crystal & case & method & remark & ¹⁷O quadrupole coupling constant (C_Q) [MHz] \\
\hline
low-density a-InGaZnO$_{4}$ model with ρ = 5.24 g·cm⁻³ & O atom (bonded to 1 In, 1 Ga and 1 Zn; 3.52 Å from the defect) at an O vacancy (charge +2; the missing O was bonded to 1 In, 1 Ga and 1 Zn; nearest metals In at 2.2 Å, Zn at 2.7 Å, Ga at 2.8 Å, Zn at 3.0 Å and Zn at 3.2 Å) & LAK on r²SCAN geometries & such values missed their lab check; a learned potential made the glass & -4.16 \\